Calculated properties

SnWS4 in P-6m2 by WC (remark: doubtful: it includes the strain energy of another functional's geometry) => formation energy per atom -0.41 eV/atom
WCoGe in P-62m by SevenNet-0 (machine-learned potential) => formation energy per atom -0.09 eV/atom
MoMgPb2O6 in I4/m by GGA-PBE => formation energy per atom -1.78 eV/atom
CuCsO in Cmcm by GGA-PBE (remark: doubtful: it includes the strain energy of another functional's geometry) => formation energy per atom -0.94 eV/atom
beta-NaFeO2-type zinc germanium nitride by LDA => formation energy per atom -0.68 eV/atom
Li4YTaO6 in C2 by LAK (remark: doubtful: it includes the strain energy of another functional's geometry) => formation energy per atom -2.90 eV/atom
PbTa4C4Sn in P3m1 by MACE-MPA-0 (machine-learned potential) => formation energy per atom 0.15 eV/atom
Fe9PrSi4 in I4/mcm by GGA-PBE => formation energy per atom -0.38 eV/atom
CoMoNb in Ima2 by LDA => formation energy per atom -0.12 eV/atom
Al2B4N5As in Amm2 by PET-MAD-S 1.6+D3(BJ) (machine-learned potential) => formation energy per atom -0.36 eV/atom
silver indium telluride in R3m by GGA-PBE => formation energy per atom -0.24 eV/atom [experiment: AgInTe2 (I-42d): formation enthalpy -123 kJ/mol]
MnCoNi2 in Pmmm by SevenNet-l3i5 (machine-learned potential) => formation energy per atom 0.00 eV/atom
Ge2As2STe4 in Cm by PET-OMAD-S (machine-learned potential) => formation energy per atom -0.04 eV/atom
Au3K3Sb2 in R-3m by MACE-MPA-0 (machine-learned potential) => formation energy per atom -0.47 eV/atom
Cs2Hg2Sb2SeS5 in Cm by PBE+D3(BJ) (remark: doubtful: it includes the strain energy of another functional's geometry) => formation energy per atom -0.55 eV/atom
cadmium sulphide in R3m by revPBE+D3(BJ) (remark: doubtful: it includes the strain energy of another functional's geometry) => formation energy per atom -0.68 eV/atom [experiment: CdS (hexagonal, P63mc): formation enthalpy -161.9 kJ/mol]
Na2CoNiO4 in Pc by PBE+U => formation energy per atom -1.39 eV/atom
SnZnO2 in P4/nmm by SCAN (remark: doubtful: it includes the strain energy of another functional's geometry) => formation energy per atom -1.32 eV/atom
AlGa5AsSb5 in Pmm2 by LDA => formation energy per atom -0.18 eV/atom
CuRuBC in Amm2 by GGA-PBEsol => formation energy per atom 0.41 eV/atom
PtMgO2 in R-3m by GGA-PBE => formation energy per atom -1.41 eV/atom
PdPtZn2 in P4/mmm by GGA-PBE => formation energy per atom -0.54 eV/atom
InAgCl4 in R-3m by PET-OMat-S+D3(BJ) (machine-learned potential) => formation energy per atom -0.95 eV/atom
W2SSe2Te in P3m1, P3m1 site ordering, fraction of unlike pairs = 10% by LDA (remark: doubtful: it includes the strain energy of another functional's geometry) => formation energy per atom -0.55 eV/atom
GeSb2SeTe3 in Imm2 by GGA-PBEsol => formation energy per atom -0.04 eV/atom
Li4NCl in P-6m2 by rev-vdW-DF2 => formation energy per atom -0.73 eV/atom
Rb2Ge2Cl3Br3 in P-4m2 by LDA (remark: doubtful: it includes the strain energy of another functional's geometry) => formation energy per atom -1.41 eV/atom
GaB3PSb2As in Pm by GGA-PBEsol => formation energy per atom 0.22 eV/atom
Ga3InAl2N3P3 in P31m by r²SCAN => formation energy per atom -0.56 eV/atom
SnPbAs2 in R3m by LDA (remark: doubtful: it includes the strain energy of another functional's geometry) => formation energy per atom 0.10 eV/atom
La2MgGeO6 in P4/mmm by SevenNet-l3i5 (machine-learned potential) => formation energy per atom -2.73 eV/atom
calcium titanate in R3m by MACE-MPA-0 (machine-learned potential) => formation energy per atom -3.24 eV/atom [experiment: CaTiO3 (Pnma): formation enthalpy -1658.5 kJ/mol, or -3.4379 eV/atom (298 K)]